DFT results

transition-state theory on r2SCAN+rVV10 run on amorphous SiO2 with one OH group to six Si (modelled as Si36O75H6), reaction Si-OH + HF → Si-F + H2O of one molecule with one Si-OH bond, at one 1.6 Å bond picked for a low product, with the attacked Si bonded to 4 O, and the leaving O to 1 H and 1 Si at an angle of 118° to the bond (remark: not checked against measurements; the glass is a bond-switching model; the highest of 2 saddles; no tunnelling or back reaction) finished: log10 of the frequency factor in s⁻¹ at 25 °C, zero-point term included = 12.7, common logarithm of the rate constant in s⁻¹ at T = 400 °C, given a molecule neighboring the bond = 4.1, log10 per-bond rate (s⁻¹, equilibrated with 1 bar of gas, 400 °C) = -0.3, log10 of the frequency factor in s⁻¹ at 400 °C, zero-point term included = 12.0, common logarithm of the rate constant in s⁻¹ at T = 900 °C, given a molecule neighboring the bond = 7.2, log10 per-bond rate (s⁻¹, equilibrated with 1 bar of gas, 900 °C) = 2.1
transition-state theory on r2SCAN+rVV10 run on amorphous organosilicate dielectric (SiCOH) averaging 0.33 methyl groups per silicon atom (simulated as Si30C10O55H30), reaction Si-CH3 + HCl → Si-Cl + CH4 of one molecule with one Si-CH3 bond, scission of one 1.84 Å bond chosen for its low-lying transition state, with 3 O and 1 C around the attacked silicon and 3 H and 1 Si around the leaving carbon, whose other bonds lie 111°, 111° and 111° from it (remark: not checked against measurements; the glass is a bond-switching model; no tunnelling or back reaction) finished: log10 of the frequency factor in s⁻¹ at 25 °C, zero-point term included = 12.4, common logarithm of the rate constant in s⁻¹ at T = 400 °C, given a molecule neighboring the bond = -2.2, log10 per-bond rate (s⁻¹, equilibrated with 1 bar of gas, 400 °C) = -6.0, log10 of the frequency factor in s⁻¹ at 400 °C, zero-point term included = 12.4, common logarithm of the rate constant in s⁻¹ at T = 900 °C, given a molecule neighboring the bond = 4.0, log10 per-bond rate (s⁻¹, equilibrated with 1 bar of gas, 900 °C) = -0.9
transition-state theory on r2SCAN+rVV10 run on amorphous Ga2O3, reaction Ga-O + H2O → Ga-OH + H-O of one molecule with one Ga-O bond, at one 1.84 Å bond picked as typical, with the attacked Ga bonded to 5 O, and the leaving O to 3 Ga at angles of 99° and 129° to the bond (remark: not checked against measurements; a learned potential made the glass; other bonds change too; includes the molecule's move from another atom, where it may react more easily; the attacked bond doesn't fully break; no tunnelling or back reaction) finished: log10 of the frequency factor in s⁻¹ at 25 °C, zero-point term included = 14.8, log10 of the frequency factor in s⁻¹ at 400 °C, zero-point term included = 13.9, log10 of the frequency factor in s⁻¹ at 900 °C, zero-point term included = 13.7
transition-state theory on r2SCAN+rVV10 run on BPSG with an atomic ratio B:P:Si = 3:2:14 (modeled as Si28B6P4O75), reaction P=O + H2O → P(OH)-OH of one molecule with one P=O bond, one reaction site chosen for a low transition state: 1.45 Å double bond, attacked P 4-fold coordinated by O, doubly bonded O coordinated to 1 P (remark: not checked against measurements; the glass is a bond-switching model; other bonds change too; the highest of 2 saddles; includes the molecule's move from another atom, where it may react more easily; rough, as the saddle's unstable mode wasn't resolved; a higher saddle may lie on the way; no tunnelling or back reaction) finished: log10 of the frequency factor in s⁻¹ at 25 °C, zero-point term included = 12.6, common logarithm of the rate constant in s⁻¹ at T = 400 °C, given a molecule neighboring the bond = 7.8, log10 of the frequency factor in s⁻¹ at 400 °C, zero-point term included = 12.7, common logarithm of the rate constant in s⁻¹ at T = 900 °C, given a molecule neighboring the bond = 10.0, log10 of the frequency factor in s⁻¹ at 900 °C, zero-point term included = 12.8
transition-state theory on r2SCAN+rVV10 run on low-density SiO2 glass, reaction Si-O + H2O → Si-OH + H-O of one molecule with one Si-O bond, one site chosen for a low-lying TS, d(Si–O) = 1.63 Å, ∠Si–O–Si = 125°, 4 O on the attacked Si, 2 Si on the leaving O (remark: not checked against measurements; the glass is a bond-switching model; no tunnelling or back reaction) finished: log10 of the frequency factor in s⁻¹ at 900 °C, zero-point term included = 13.2
transition-state theory on r2SCAN+rVV10 run on organosilicate glass (SiCOH) with CH2 as a quarter of its bridges (modelled as Si32C16O48H32), reaction Si-O + H2 → Si-H + H-O of one molecule with one Si-O bond, at one 1.62 Å bond picked for a low product, with the attacked Si bonded to 4 O, and the leaving O to 2 Si at an angle of 162° to the bond (remark: not checked against measurements; the glass is a bond-switching model; no tunnelling or back reaction) finished: log10 of the frequency factor in s⁻¹ at 900 °C, zero-point term included = 10.1
transition-state theory on r2SCAN+rVV10 run on organosilicate glass (SiCOH) with CH3/Si = 1 (Si22C22O33H66 model), reaction Si-CH3 + H2 → Si-H + CH4 of one molecule with one Si-CH3 bond, for one 1.85 Å Si–C bond selected for low product energy, attacked Si coordinated by 3 O and 1 C, leaving C by 3 H and 1 Si, at 110°, 110° and 113° to the breaking bond (remark: not checked against measurements; the glass is a bond-switching model; other bonds change too; no tunnelling or back reaction) finished: log10 of the frequency factor in s⁻¹ at 25 °C, zero-point term included = 11.1, common logarithm of the rate constant in s⁻¹ at T = 400 °C, given a molecule neighboring the bond = -11.6, log10 per-bond rate (s⁻¹, equilibrated with 1 bar of gas, 400 °C) = -17.1, log10 of the frequency factor in s⁻¹ at 400 °C, zero-point term included = 11.1, common logarithm of the rate constant in s⁻¹ at T = 900 °C, given a molecule neighboring the bond = -2.1, log10 per-bond rate (s⁻¹, equilibrated with 1 bar of gas, 900 °C) = -7.1
transition-state theory on r2SCAN+rVV10 run on a-SiOCN containing 11 at.% H (Si40O40N18C10H14 cell), reaction Si-N + H2 → Si-H + H-N of one molecule with one Si-N bond, a single 1.71 Å bond taken as typical, Si under attack has 1 Si–O and 3 Si–N bonds, leaving N bridges 3 Si with angles of 117° and 135° to the attacked bond (remark: not checked against measurements; the glass is a bond-switching model; the attacked bond doesn't fully break; a higher saddle may lie on the way; no tunnelling or back reaction) finished: log10 of the frequency factor in s⁻¹ at 25 °C, zero-point term included = 13.2, common logarithm of the rate constant in s⁻¹ at T = 400 °C, given a molecule neighboring the bond = 3.5, log10 per-bond rate (s⁻¹, equilibrated with 1 bar of gas, 400 °C) = -14.8, log10 of the frequency factor in s⁻¹ at 400 °C, zero-point term included = 12.7, common logarithm of the rate constant in s⁻¹ at T = 900 °C, given a molecule neighboring the bond = 7.2, log10 per-bond rate (s⁻¹, equilibrated with 1 bar of gas, 900 °C) = -5.9
transition-state theory on r2SCAN+rVV10 run on amorphous SiCN:H dielectric whose H atomic fraction is 39% (represented by Si36N22C28H54), reaction Si-N + HBr → Si-Br + H-N of one molecule with one Si-N bond, for one typical Si–N bond of length 1.77 Å, Si bound to 3 N and 1 C, departing N bound to 3 Si, Si–N–Si angles of 118° and 122° to this bond (remark: not checked against measurements; the glass is a bond-switching model; the highest of 2 saddles; the molecule is no longer intact at the start; rough, as the saddle's unstable mode wasn't resolved; no tunnelling or back reaction) finished: log10 of the frequency factor in s⁻¹ at 25 °C, zero-point term included = 12.7, common logarithm of the rate constant in s⁻¹ at T = 400 °C, given a molecule neighboring the bond = 6.3, log10 of the frequency factor in s⁻¹ at 400 °C, zero-point term included = 12.7, common logarithm of the rate constant in s⁻¹ at T = 900 °C, given a molecule neighboring the bond = 9.0, log10 of the frequency factor in s⁻¹ at 900 °C, zero-point term included = 12.7
transition-state theory on r2SCAN+rVV10 run on amorphous Si2N2O, reaction Si-O + H2O → Si-OH + H-O of one molecule with one Si-O bond, at one 1.67 Å bond picked for a low product, with the attacked Si bonded to 2 O and 2 N, and the leaving O to 2 Si at an angle of 89° to the bond (remark: not checked against measurements; a learned potential made the glass; the highest of 2 saddles; no tunnelling or back reaction) finished: log10 of the frequency factor in s⁻¹ at 900 °C, zero-point term included = 13.7
transition-state theory on r2SCAN+rVV10 run on amorphous Ta2O5 network, reaction Ta-O + NH3 → Ta-NH2 + H-O of one molecule with one Ta-O bond, for one 1.92 Å Ta–O bond selected for low product energy, attacked Ta coordinated by 5 O, leaving O by 2 Ta, Ta–O–Ta angle 153° (remark: not checked against measurements; a learned potential made the glass; the attacked bond doesn't fully break; no tunnelling or back reaction) finished: log10 of the frequency factor in s⁻¹ at 25 °C, zero-point term included = 15.0, log10 of the frequency factor in s⁻¹ at 400 °C, zero-point term included = 13.8, log10 of the frequency factor in s⁻¹ at 900 °C, zero-point term included = 13.5
transition-state theory on r2SCAN+rVV10 run on amorphous organosilicate dielectric (SiCOH) averaging 0.67 methyl groups per silicon atom (simulated as Si27C18O45H54), reaction Si-CH3 + HBr → Si-Br + CH4 of one molecule with one Si-CH3 bond, for one 1.85 Å Si–C bond selected for low product energy, attacked Si coordinated by 3 O and 1 C, leaving C by 3 H and 1 Si, at 111°, 111° and 111° to the breaking bond (remark: not checked against measurements; the glass is a bond-switching model; no tunnelling or back reaction) finished: log10 of the frequency factor in s⁻¹ at 25 °C, zero-point term included = 12.1, common logarithm of the rate constant in s⁻¹ at T = 400 °C, given a molecule neighboring the bond = 0.3, log10 per-bond rate (s⁻¹, equilibrated with 1 bar of gas, 400 °C) = -6.6, log10 of the frequency factor in s⁻¹ at 400 °C, zero-point term included = 12.4, common logarithm of the rate constant in s⁻¹ at T = 900 °C, given a molecule neighboring the bond = 5.5, log10 per-bond rate (s⁻¹, equilibrated with 1 bar of gas, 900 °C) = -1.4